DFT results

## LaAuCd (P-62m), DFT-r2SCAN optimised crystal structure
PBEsol + Boltzmann transport with a constant mean free path results
remark: not checked against measurements
transverse orbital magnetoresistance Δρ/ρ (averaged over three axes, with field times mean free path at 100 T nm): 1.9 %
transverse orbital magnetoresistance Δρ/ρ (averaged over three axes, with field times mean free path at 1000 T nm): 58 %
longitudinal orbital magnetoresistance Δρ/ρ (averaged over three axes, with field times mean free path at 100 T nm): 0.85 %
longitudinal orbital magnetoresistance Δρ/ρ (averaged over three axes, with field times mean free path at 1000 T nm): 17 %

## isolated neutral P–Sn atom pair, lowest-energy spin-unrestricted solution found
scalar-relativistic r2SCAN results
expectation value of S² (1.2 Å apart): 0.76
expectation value of S² (1.3 Å apart): 0.76
expectation value of S² (1.4 Å apart): 0.76
expectation value of S² (1.5 Å apart): 0.76
expectation value of S² (1.6 Å apart): 0.76
expectation value of S² (1.8 Å apart): 0.76